With GW (G0W0 from PBE), we obtain for ZrPtS$_{4}$ (#10) a theoretical bandgap energy of 1.25 eV.